* monoclinic zirconia, Ti–Ge complex (Ti_Zr–Ge_Zr), charge +1, spin 1/2, about C1 symmetry, nucleus: Zr with 7 O at 2.02 to 2.32 Å, 2.23 Å from the atom with the most spin: PBEsol on HSE06 geometries (remark: a lower, rearranged state exists) ⁹¹Zr quadrupole coupling constant CQ -28.7 MHz, spin-up minus spin-down electron count in the atom's Voronoi cell -0.005 electrons
* HfZrO4 (space group Pc), W on Hf's site next to interstitial H, polar orthorhombic phase, Hf and Zr in alternate (001) planes, charge -2, spin 1/2, about C1 symmetry, nucleus: Zr with 7 O at 2.03 to 2.35 Å, 3.76 Å from the atom with the most spin: hybrid DFT (HSE06) (remark: not checked against measurements) ⁹¹Zr quadrupole coupling constant CQ 25.8 MHz, asymmetry parameter η 0.70